Task: estimate the GGA-PBEsol result for migration of the Ga interstitial in 3C-carborundum (F-43m) (path: the lowest for long-range travel, charge +3) (remark: a rival form or path lies close; not checked against measurements).
Answer: lowest principal value of the migration dipole tensor, P_saddle − ⟨P_ground⟩ with the ground state averaged over its orientations (positive when it dilates the lattice) -5.8 eV, middle principal value of the elastic dipole difference between the transition state and the orientational average of the ground state, positive for expansion 6.5 eV and highest principal value of the activation elastic dipole tensor (saddle point minus orientation-averaged ground state, positive for expansion) 6.5 eV

Q: What does GGA-PBEsol give for NbReSi (Ima2) (r2SCAN structure, axes c < a < b)?
A: The specific Sharvin conductance, (001) plane is 0.187 ×10¹⁵ S/m², the specific Sharvin conductance, (100) plane is 0.250 ×10¹⁵ S/m², the specific Sharvin conductance, (010) plane is 0.214 ×10¹⁵ S/m², the specific Sharvin conductance, (110) plane is 0.243 ×10¹⁵ S/m², the specific Sharvin conductance, (101) plane is 0.231 ×10¹⁵ S/m² and the specific Sharvin conductance, (011) plane is 0.199 ×10¹⁵ S/m².

Q: What does PBEsol + Boltzmann transport give for fcc Rh(111) with one adsorbed C atom per cell (100 Å² surface cell) (remark: the same calculation in r2SCAN missed its lab check)?
A: The 1 − p, with p the Fuchs specularity parameter (0 for specular reflection) is 0.770, the Δρ·d per surface, thick-film limit is 4.02 μΩ cm nm, the non-specular (diffuse) scattering cross section per defect is 14.7 Å² and the ρt (defective) − ρt (clean), scaled to an areal defect density of 1 nm⁻² is 0.77 μΩ cm nm.

Task: estimate the PBE0-D3(BJ)//ωB97X-D3(BJ) result for the formation of IrCl(CO)2 and SiH2ClOC(CH3)(CHC(CH3)(O)) from Ir(acac)(CO)2 and SiH2Cl2 via gas-phase ligand exchange (acac: acetylacetonate) (remark: not checked against measurements).
Answer: ΔHTS (298 K, singlet, step 1 of 2, vs. separated reactants) 81.0 kJ mol⁻¹

Task: estimate the r2SCAN-D4//ωB97X-D3(BJ) result for the gas-phase dissociative electron attachment e⁻ + YCl3(CO) → YCl2(CO)⁻ + Cl (remark: not checked against measurements).
Answer: thermochemical reaction threshold ΔE(0 K) 3.52 eV

Task: estimate the HSE06-D3(BJ)//r2SCAN+rVV10 result for the reaction BH* → B* + H* (decomposition of an adsorbed fragment; the group's H moves to a surface Ge atom that is two bonds from its site) bridging the two atoms of one dimer (Ge and Ge) on otherwise clean Si(001)-(2×1) with a Ge top layer (2.36 nm² supercell) (remark: not checked against measurements; other bonds change too).
Answer: reaction energy 0.07 eV

Task: estimate the harmonic transition-state theory on optB88-vdW//rev-vdW-DF2 result for *Mo(OH)Cl4 → *MoOCl4 + *H on t-MoSi2(112) (tetragonal phase, Si-terminated) (remark: the same calculation in rev-vdW-DF2 missed its lab check on barriers; the surface itself rearranges).
Answer: log10 kb (s⁻¹ per site, unit coverages) at 300 °C 2.2

Task: estimate the r²SCAN result for Zr-site B in monoclinic zirconium(IV) oxide (remark: this charge state isn't settled).
Answer: m_loc(B), q = +2, PAW-sphere projection -0.01 Bohr magnetons

Task: estimate the RPBE on rescaled r2SCAN geometries result for vacancy-trapped hydrogen in metallic silver (Fm-3m) (exposed to H2 gas at 1 bar, equilibrium vacancy population, compound formation suppressed) (remark: not checked against measurements).
Answer: common logarithm of the equilibrium H-to-host atom ratio in solid solution at 100 °C -19.1, common logarithm of the equilibrium H-to-host atom ratio in solid solution at 400 °C -11.5 and common logarithm of the equilibrium H-to-host atom ratio in solid solution at 800 °C -8.0

Task: estimate the harmonic transition-state theory on RPBE//rev-vdW-DF2 result for the surface step CNH2* ⟶ NH2* + C* on the silicon-terminated (112) facet of tetragonal WSi2 (remark: the surface itself rearranges).
Answer: log10 of the rate constant of the forward reaction in s⁻¹ at 200 °C 2.3, log10 of the rate constant of the forward reaction in s⁻¹ at 300 °C 4.1, log10 of the rate constant of the forward reaction in s⁻¹ at 400 °C 5.3 and log10 kb (s⁻¹ per site, unit coverages) at 300 °C -1.4

Q: What does RPBE give for the Σ33 (714)[11-2] symmetric tilt grain boundary in CsCl-type RuAl (remark: not checked against measurements)?
A: The γGB is 1.573 J m⁻².

Task: estimate the transition-state theory on rev-vdW-DF2//r2SCAN+rVV10 result for pyridine adsorbed on native oxide of molybdenum, modeled as amorphous MoO3 with 4.1 OH per nm² (supercell area 1.46 nm², p_gas = 10 Pa) (remark: not checked against measurements; one patch of a glass that a learned potential made).
Answer: common logarithm of the fraction of sites occupied by the intact molecule at equilibrium at 250 °C, disregarding reactions -6.0

Task: estimate the scalar-relativistic PBE0 result for a two-atom system of uncharged W and Os in free space (lowest electronic state found, relative to the separated-atom limit) (remark: not checked against measurements; lacks spin-orbit coupling, which matters here).
Answer: two-body interaction energy at 1.8 Å separation -1.516 eV and two-body interaction energy at 2 Å separation -3.674 eV

Q: What does RPBE + defect scattering theory give for a Ru-on-Si antisite defect in ruthenium monosilicide (Pm-3m) (remark: not checked against measurements)?
A: The dilute-limit defect resistivity per at.% is 24.4 μΩ cm per at.%.

Q: What does r²SCAN give for Ga-site In in wurtzite gallium mononitride (charge state 0)?
A: The average Bader charge of 4 N atoms 2.1 Å from the defect center is -1.60 e, the net atomic charge from Bader analysis for one N atom 3.2 Å from the center of the defect is -1.62 e, the average Bader charge of 10 Ga atoms 3.2 Å from the defect center is 1.62 e, the average Bader charge of 3 N atoms 3.7 Å from the defect center is -1.61 e and the net atomic charge from Bader analysis for one Ga atom 5.2 Å from the center of the defect is 1.61 e.

Task: estimate the rev-vdW-DF2//r2SCAN+rVV10 result for the reaction N-SiCl3* + NH3 → N-SiCl2(NH2)* + HCl (co-reactant's ligand exchange; following N-H* + SiCl4 → N-SiCl3* + HCl; the grafted Si is bonded to one NH of the surface) on β-Si3N4 (0001) surface with NH2 and NH densities of 6.0 and 6.0 nm⁻², respectively (1.50 nm² supercell) (remark: not checked against measurements).
Answer: adsorption energy before reaction (negative if bound) -0.28 eV, reaction energy ΔE, separated reactants → separated products 0.28 eV, ΔE_rxn from the separated reactants to the adsorbed products, prior to desorption -0.76 eV and ΔE_des of the gaseous product 1.05 eV

Q: What does r2SCAN ΔSCF on r2SCAN+rVV10 geometries give for a Cl atom (in Cl2Hf; bonded to Hf; one of 2 alike) of reacted HfCl4 (split into Cl2Hf (on Si) and 2 × Cl (on Si)) on bare Si(100) in the p(2×2) buckled-dimer reconstruction (surface coverage 0.85 nm⁻²) (remark: not checked against measurements; other products may be lower)?
A: The Cl 2p3/2 core-level shift with respect to Hf-bound Cl in gaseous HfCl4 is -2.02 eV, the initial-state contribution to the Cl 2p3/2 core-level shift relative to Cl bonded to Hf in gas-phase HfCl4 is -0.32 eV and the final-state contribution to the Cl 2p3/2 core-level shift relative to Cl bonded to Hf in gas-phase HfCl4 is -1.70 eV.

Task: estimate the B2GP-PLYP-D3(BJ)//ωB97X-D3(BJ) result for the gas-phase electron-impact dissociative ionization e + MoF5(NH2) → MoF5⁺ + NH2 + 2e (remark: not checked against measurements).
Answer: thermochemical reaction threshold ΔE(0 K) 12.30 eV

Q: What does HSE give for SrAlSi (P-6m2) (r2SCAN-optimized geometry)?
A: The specific Sharvin conductance, (0001) plane is 0.295 ×10¹⁵ S/m², the specific Sharvin conductance, (10-10) plane is 0.407 ×10¹⁵ S/m², the specific Sharvin conductance, (11-20) plane is 0.403 ×10¹⁵ S/m² and the specific Sharvin conductance, (10-11) plane is 0.378 ×10¹⁵ S/m².

Task: estimate the r2SCAN+rVV10 result for one adsorbed Co atom on an Ta(110) substrate (non-reacted adsorption configuration) (remark: this method missed its lab check).
Answer: single-atom adsorption strength relative to the gas-phase atom (higher = more strongly bound) 4.65 eV

Task: estimate the scalar-relativistic r2SCAN result for an isolated pair of neutral Li and Tl atoms (lowest electronic state found, spin-unrestricted).
Answer: net number of unpaired electrons at 1.5 Å 2, net number of unpaired electrons at 1.6 Å 2, net number of unpaired electrons at 1.8 Å 2, net number of unpaired electrons at 2 Å 2, net number of unpaired electrons at 2.2 Å 2 and net number of unpaired electrons at 2.4 Å 2

Task: estimate the r²SCAN result for an adsorbed Al atom on P21/m AuAl(001) with Al termination (ideally truncated crystal, lowest-energy surface termination, cell angle beta of 92 degrees) (remark: not checked against measurements; its lowest form is Al on Au's site plus Au adatom; may include the magnetism of the slab's underside; this ideal face wouldn't be stable in equilibrium).
Answer: Vineyard hopping prefactor ν, [010] direction 5.7 THz and magnitude of the imaginary frequency at the saddle point, along [010] 1.3 THz

Q: What does r2SCAN on r2SCAN+rVV10 geometries give for an F atom (bonded to 2 Ti of the surface) of reacted MoF6 (split into F5MoO (with O from the slab, on Ti) and F (on Ti)) on hydroxylated anatase TiO2(001) surface (4.7 terminal OH/nm²) (surface coverage 0.78 nm⁻²) (remark: the real surface's full reconstruction is left out; other products may be lower)?
A: The ground-state QTAIM charge of F is -0.72 e, the atoms-in-molecules (AIM) charge on F with the core vacancy present and its charge counted is -0.01 e and the screening electrons gained by the adsorbate with the core hole (Bader count, which overstates charge transfer) is 0.32.

Task: estimate the r2SCAN+rVV10 result for the etch step (*O)2SiF2 + FNO(g) → (*O)SiF3 + *ONO (FNO breaking the Si-O back bond) on non-crystalline SiO2 bearing 4.1 fluorine atoms per nm² (fourfold-coordinated Si, initially 1.56/1.58 Å from its F neighbors and 1.60/1.61 Å from its O neighbors, 1.61 Å bond dissociates, 1.45 nm² simulation cell) (remark: this method missed its lab check on barriers; a lower path may exist; one patch of a glass that a learned potential made; one site of one small amorphous model; the surface is metastable, as it has a lower form).
Answer: activation energy from the adsorbed state 0.36 eV, relative TS energy (separated reactants = 0) 0.00 eV, back-reaction barrier 0.18 eV and overall activation barrier ΔE‡ (largest uphill difference between any state and a subsequent one) 0.36 eV